Calculated properties

Compound	Symmetry	System	Theory	Remark	Result
hexagonal AlN	#186	V replacing Al at a screw-type threading dislocation with a c-type Burgers vector, [0001] Burgers vector, [0001] line, energetically preferred core among those found, defect–defect distance along the line 10.0 Å	DFT-r2SCAN	not checked against measurements	charge transition level ε(0/-1) in the bulk, relative to the VBM 4.18 eV
cubic AlAs	#216	interstitial Zn at the core of the 90° Shockley partial dislocation with As core atoms, Burgers vector 1/6⟨112⟩, line along ⟨110⟩, glide plane (111), core structure: glide set, with the double-period reconstruction, one defect per 16.1 Å of line	DFT-r2SCAN	not checked against measurements	charge transition level ε(+2/0) in the bulk, relative to the VBM 1.06 eV
ZnSe	F-43m	As on Se's site at the Se core of the 30° Shockley partial, Burgers vector 1/6⟨112⟩, line along ⟨110⟩, glide plane (111), lowest core structure found, one defect per 16.0 Å of line	HSE06 on r2SCAN geometries	not checked against measurements; includes the potential of a charged line, which depends on the cell	+1/-1 charge-state transition energy at the dislocation core, referenced to the bulk valence band edge 1.92 eV
AlSb	F-43m	S on Sb's site at the Sb core of the 30° Shockley partial, Burgers vector 1/6⟨112⟩, line along ⟨110⟩, glide plane (111), core structure: glide set, with its core atoms paired along the line, one defect per 17.5 Å of line	DFT-r2SCAN	not checked against measurements	charge transition level ε(+1/-1) in the bulk, relative to the VBM 1.23 eV
cubic Si	#227	Ru interstitial at the 90° Shockley partial dislocation, Burgers vector 1/6⟨112⟩, line along ⟨110⟩, glide plane (111), core structure: glide set, with the single-period reconstruction, one defect per 15.4 Å of line	DFT-r2SCAN	not checked against measurements	charge transition level ε(0/-1) in the bulk, relative to the VBM 0.77 eV
cubic InP	#216	Mn_In at the In core of the perfect 60° dislocation, Burgers vector 1/2⟨110⟩, line along ⟨110⟩, glide plane (111), core structure: glide set, with a 5/7 ring and a single period, one defect per 16.7 Å of line	DFT-r2SCAN	not checked against measurements; includes the potential of a charged line, which depends on the cell	0/-1 charge-state transition energy at the dislocation core, referenced to the bulk valence band edge 0.46 eV
hexagonal GaN	#186	interstitial N at the ⟨a+c⟩ mixed TD, 1/3⟨11-23⟩ dislocation on (11̄00), line parallel to [0001], energetically preferred core among those found, defect–defect distance along the line 10.4 Å	DFT-r2SCAN	not checked against measurements; the charge correction is unsure	+3/0 charge-state transition energy at the dislocation core, referenced to the bulk valence band edge 1.02 eV; 0/-1 charge-state transition energy at the dislocation core, referenced to the bulk valence band edge 1.42 eV
cubic GaP	#216	Ni_i at the P-terminated core of the Lomer dislocation, Burgers vector 1/2⟨110⟩, line along ⟨110⟩, glide plane (001), core structure: 5/7 ring, one defect per 15.4 Å of line	DFT-r2SCAN	not checked against measurements; the crystal between the cell's cores is strongly sheared	0/-2 charge-state transition energy at the dislocation core, referenced to the bulk valence band edge 0.97 eV; charge transition level ε(+1/0) in the bulk, relative to the VBM 0.22 eV
cubic BP	#216	Ga substituting for P at the P core of a 30° Shockley partial, Burgers vector 1/6⟨112⟩, line along ⟨110⟩, glide plane (111), core structure: glide set, with its core atoms paired along the line, one defect per 12.8 Å of line	DFT-r2SCAN	not checked against measurements; includes the potential of a charged line, which depends on the cell	-1/-2 charge-state transition energy at the dislocation core, referenced to the bulk valence band edge 0.58 eV
cubic GaAs	#216	Be_Ga at the Ga core of the Lomer edge dislocation, Burgers vector 1/2⟨110⟩, line along ⟨110⟩, glide plane (001), core structure: 5/7 ring, one defect per 16.0 Å of line	HSE06 on r2SCAN geometries	not checked against measurements; includes the potential of a charged line, which depends on the cell; the crystal between the cell's cores is strongly sheared	+1/-1 charge-state transition energy at the dislocation core, referenced to the bulk valence band edge 0.55 eV
SiC	P63mc	Cl on C's site at the Si core of the basal 90° Shockley partial, 4H polytype, Burgers vector 1/3⟨1-100⟩, line along ⟨11-20⟩, glide plane (0001), core structure: glide set, with the double-period reconstruction, one defect per 12.3 Å of line	HSE06 on r2SCAN geometries	not checked against measurements	charge transition level ε(+3/+2) in the bulk, relative to the VBM 1.85 eV; charge transition level ε(+2/+1) in the bulk, relative to the VBM 2.23 eV; charge transition level ε(+1/0) in the bulk, relative to the VBM 2.52 eV; charge transition level ε(0/-1) in the bulk, relative to the VBM 2.86 eV
GaSb	F-43m	interstitial Be at the Ga core of the 90° Shockley partial, Burgers vector 1/6⟨112⟩, line along ⟨110⟩, glide plane (111), core structure: glide set, with the double-period reconstruction, one defect per 17.3 Å of line	DFT-r2SCAN	not checked against measurements	+2/0 charge-state transition energy at the dislocation core, referenced to the bulk valence band edge 0.16 eV